First-principles data

LAK on r2SCAN geometries gives an O atom (neighbours Ga at 1.91 Å (which has 4 O), Zn at 1.95 Å (4 O), In at 2.15 Å (5 O), In at 2.49 Å (5 O); H at 2.24 Å; 2.24 Å from the defect) at interstitial H (charge 0; as H on metal; nearest metals In at 2.3 Å, In at 2.5 Å, In at 2.6 Å, Ga at 2.7 Å and In at 2.8 Å) in low-density amorphous InGaZnO4 (4.75 g/cm³) (remark: a learned potential made the glass; the structure isn't a minimum in HSE06; this form is never the stable one in HSE06) an isotropic ¹⁷O hyperfine coupling of -26.7 MHz, a principal ¹⁷O hyperfine value (smallest in size) of -11.8 MHz, a principal ¹⁷O hyperfine value (middle in size) of -12.2 MHz and a principal ¹⁷O hyperfine value (largest in size) of -56.2 MHz.